Mg2Zn2Se3Te (No. 8); MS0 (remark: doubtful: it includes the strain energy of another functional's geometry); formation energy -0.76 eV per atom
CsBrF2 (Pnnm), at 2 GPa; r2SCAN; lattice constant a 4.919 Å; lattice constant b 7.378 Å; lattice constant c 5.237 Å; density 4.382 g/cm³; mean distance to the nearest neighbour 2.210 Å; shortest distance from F to its first shell of neighbours 1.968 Å
InGa6P4Sb3 (Cm); MACE-MPA-0 (machine-learned potential); shear modulus (Hill average) 29.52 GPa; Young's modulus (Hill average) 75.53 GPa; Poisson's ratio (Hill average) 0.279; Vickers hardness (empirical estimate) 4.458 GPa; longitudinal speed of sound in a polycrystal 4.471 km/s; transverse speed of sound in a polycrystal 2.475 km/s
V2Ru3In (No. 123); rev-vdW-DF2; volume 14.6 Å³ per atom
WV2C2 (R-3m); HSE06; bulk modulus 283 GPa
Ti2InN (No. 166); r2SCAN (remark: doubtful: two programs disagree under PBEsol); resistivity times mean free path, ρλ (mean over directions) 16.81 10⁻¹⁶ Ω m²; resistivity times mean free path, ρλ (in the basal plane) 18.76 10⁻¹⁶ Ω m²
Sn2In2STe4 (No. 164); r²SCAN+rVV10; volume 30.0 Å³ per atom
Ba2HFI2 (No. 115); r²SCAN+rVV10 (remark: doubtful); hole mass (harmonic mean over directions) 1.828 m_e